## LaGeTe₃ (space group P3̄1m)
MACE-MPA-0+D3(BJ) (machine-learned potential) results
remark: without LO-TO splitting
maximum zone-center phonon frequency (no LO-TO splitting): 257 1/cm

## HgPb₄Se₅ (space group R3̄m)
GFN1-xTB (tight binding) results
minimum optical phonon frequency ω_min at the Γ point (imaginary modes negative): 41.27 1/cm